DFT results

formula	space group	method	result
La2Ag2Au3	Cmcm	r2SCAN	Drude plasma energy ħΩ_p 3.19 eV; square root of the mean-square Fermi velocity 4.19 ×10⁵ m/s; ρ·λ 21.5 ×10⁻¹⁶ Ω m²; ωp,min 2.94 eV; largest intraband plasma frequency 3.51 eV; ρλ product along the best axis 17.9 ×10⁻¹⁶ Ω m²
LaNiAsO	P4/nmm	r2SCAN	Drude plasma energy ħΩ_p 3.82 eV; square root of the mean-square Fermi velocity 5.11 ×10⁵ m/s; ρ·λ 17.3 ×10⁻¹⁶ Ω m²; ωp,min 0.36 eV; largest intraband plasma frequency 4.68 eV; ρλ product along the best axis 11.6 ×10⁻¹⁶ Ω m²
Ca2Pd5Al2Sn	P4/mbm	r2SCAN	Drude plasma energy ħΩ_p 4.14 eV; square root of the mean-square Fermi velocity 5.39 ×10⁵ m/s; ρ·λ 17.2 ×10⁻¹⁶ Ω m²; ωp,min 3.64 eV; largest intraband plasma frequency 4.98 eV; ρλ product along the best axis 12.8 ×10⁻¹⁶ Ω m²
NiPtSb4	P2/m	r2SCAN	Drude plasma energy ħΩ_p 3.87 eV; square root of the mean-square Fermi velocity 6.32 ×10⁵ m/s; ρ·λ 22.0 ×10⁻¹⁶ Ω m²; ωp,min 3.24 eV; largest intraband plasma frequency 4.37 eV; ρλ product along the best axis 18.8 ×10⁻¹⁶ Ω m²
SrAu6Ge	R-3m	r2SCAN	Drude plasma energy ħΩ_p 4.60 eV; square root of the mean-square Fermi velocity 7.27 ×10⁵ m/s; ρ·λ 18.1 ×10⁻¹⁶ Ω m²; ωp,min 3.47 eV; largest intraband plasma frequency 5.07 eV; ρλ product along the best axis 15.7 ×10⁻¹⁶ Ω m²
Ca3Zn2Si4	C2/m	r2SCAN	Drude plasma energy ħΩ_p 2.74 eV; square root of the mean-square Fermi velocity 5.02 ×10⁵ m/s; ρ·λ 38.3 ×10⁻¹⁶ Ω m²; ωp,min 1.27 eV; largest intraband plasma frequency 3.79 eV; ρλ product along the best axis 22.6 ×10⁻¹⁶ Ω m²
ordered Zr0.5Ti0.5Ni	P2_1/m	r2SCAN	Drude plasma energy ħΩ_p 3.00 eV; square root of the mean-square Fermi velocity 2.93 ×10⁵ m/s; ρ·λ 17.6 ×10⁻¹⁶ Ω m²; ωp,min 2.79 eV; largest intraband plasma frequency 3.29 eV; ρλ product along the best axis 14.8 ×10⁻¹⁶ Ω m²
La3YP4	P2/c	r2SCAN+rVV10	Drude plasma energy ħΩ_p 0.51 eV; square root of the mean-square Fermi velocity 3.01 ×10⁵ m/s; ρ·λ 622 ×10⁻¹⁶ Ω m²; ωp,min 0.51 eV; largest intraband plasma frequency 0.52 eV; ρλ product along the best axis 619 ×10⁻¹⁶ Ω m²
SmRh3C	Pm-3m	r2SCAN	Drude plasma energy ħΩ_p 2.47 eV; square root of the mean-square Fermi velocity 5.35 ×10⁵ m/s; ρ·λ 50.4 ×10⁻¹⁶ Ω m²
TbCu4In	F-43m	r2SCAN	Drude plasma energy ħΩ_p 0.97 eV; square root of the mean-square Fermi velocity 3.83 ×10⁵ m/s; ρ·λ 248 ×10⁻¹⁶ Ω m²
Zr6IrZn	R-3	r2SCAN	Drude plasma energy ħΩ_p 3.20 eV; square root of the mean-square Fermi velocity 2.75 ×10⁵ m/s; ρ·λ 14.7 ×10⁻¹⁶ Ω m²; ωp,min 3.17 eV; largest intraband plasma frequency 3.25 eV; ρλ product along the best axis 14.3 ×10⁻¹⁶ Ω m²
Sc2FeCu	P4/mmm	r2SCAN	Drude plasma energy ħΩ_p 5.26 eV; square root of the mean-square Fermi velocity 4.28 ×10⁵ m/s; ρ·λ 8.83 ×10⁻¹⁶ Ω m²; ωp,min 4.92 eV; largest intraband plasma frequency 5.41 eV; ρλ product along the best axis 7.95 ×10⁻¹⁶ Ω m²
Y3AuO	Cmcm	r2SCAN	Drude plasma energy ħΩ_p 2.46 eV; square root of the mean-square Fermi velocity 2.46 ×10⁵ m/s; ρ·λ 22.0 ×10⁻¹⁶ Ω m²; ωp,min 1.33 eV; largest intraband plasma frequency 2.99 eV; ρλ product along the best axis 15.6 ×10⁻¹⁶ Ω m²
Ta2Ni9Au	P4/mmm	r2SCAN	Drude plasma energy ħΩ_p 2.80 eV; square root of the mean-square Fermi velocity 3.90 ×10⁵ m/s; ρ·λ 26.4 ×10⁻¹⁶ Ω m²; ωp,min 1.73 eV; largest intraband plasma frequency 3.20 eV; ρλ product along the best axis 20.6 ×10⁻¹⁶ Ω m²
AgIn5Ga2	Cmcm	r2SCAN	Drude plasma energy ħΩ_p 6.96 eV; square root of the mean-square Fermi velocity 10.6 ×10⁵ m/s; ρ·λ 11.4 ×10⁻¹⁶ Ω m²; ωp,min 6.08 eV; largest intraband plasma frequency 8.30 eV; ρλ product along the best axis 8.43 ×10⁻¹⁶ Ω m²
Y2FeSi2	C2/m	r2SCAN	Drude plasma energy ħΩ_p 1.13 eV; square root of the mean-square Fermi velocity 1.61 ×10⁵ m/s; ρ·λ 67.6 ×10⁻¹⁶ Ω m²; ωp,min 1.06 eV; largest intraband plasma frequency 1.21 eV; ρλ product along the best axis 57.4 ×10⁻¹⁶ Ω m²
ordered LaIr2Ga1.5Al0.5	P-4m2	r2SCAN	Drude plasma energy ħΩ_p 3.78 eV; square root of the mean-square Fermi velocity 5.14 ×10⁵ m/s; ρ·λ 18.3 ×10⁻¹⁶ Ω m²; ωp,min 3.25 eV; largest intraband plasma frequency 4.02 eV; ρλ product along the best axis 16.2 ×10⁻¹⁶ Ω m²
Ta6Mo5Sb	Immm	r2SCAN	Drude plasma energy ħΩ_p 3.12 eV; square root of the mean-square Fermi velocity 3.67 ×10⁵ m/s; ρ·λ 20.6 ×10⁻¹⁶ Ω m²; ωp,min 2.93 eV; largest intraband plasma frequency 3.30 eV; ρλ product along the best axis 17.9 ×10⁻¹⁶ Ω m²
La2PtTe	P6_3/mmc	r2SCAN+rVV10	Drude plasma energy ħΩ_p 1.56 eV; square root of the mean-square Fermi velocity 3.09 ×10⁵ m/s; ρ·λ 66.0 ×10⁻¹⁶ Ω m²; ωp,min 1.08 eV; largest intraband plasma frequency 1.75 eV; ρλ product along the best axis 53.5 ×10⁻¹⁶ Ω m²
RhTe5	Cmmm	r2SCAN+rVV10	Drude plasma energy ħΩ_p 5.39 eV; square root of the mean-square Fermi velocity 9.48 ×10⁵ m/s; ρ·λ 17.8 ×10⁻¹⁶ Ω m²; ωp,min 1.75 eV; largest intraband plasma frequency 9.00 eV; ρλ product along the best axis 6.85 ×10⁻¹⁶ Ω m²
Ba2AgAl	R3m	r2SCAN+rVV10	Drude plasma energy ħΩ_p 2.37 eV; square root of the mean-square Fermi velocity 4.05 ×10⁵ m/s; ρ·λ 38.6 ×10⁻¹⁶ Ω m²; ωp,min 2.20 eV; largest intraband plasma frequency 2.45 eV; ρλ product along the best axis 37.2 ×10⁻¹⁶ Ω m²
SrMg2Ag3	P6/mmm	r2SCAN	Drude plasma energy ħΩ_p 6.26 eV; square root of the mean-square Fermi velocity 9.15 ×10⁵ m/s; ρ·λ 12.2 ×10⁻¹⁶ Ω m²; ωp,min 5.34 eV; largest intraband plasma frequency 7.78 eV; ρλ product along the best axis 8.07 ×10⁻¹⁶ Ω m²
Mn3Ni2Si	Fd-3m	r2SCAN	Drude plasma energy ħΩ_p 1.78 eV; square root of the mean-square Fermi velocity 1.69 ×10⁵ m/s; ρ·λ 29.4 ×10⁻¹⁶ Ω m²; spin polarization P of the electric current 7 %
Dy6CoTe2	P-62m	r2SCAN+rVV10	Drude plasma energy ħΩ_p 2.09 eV; square root of the mean-square Fermi velocity 2.28 ×10⁵ m/s; ρ·λ 29.7 ×10⁻¹⁶ Ω m²; ωp,min 1.47 eV; largest intraband plasma frequency 2.97 eV; ρλ product along the best axis 17.3 ×10⁻¹⁶ Ω m²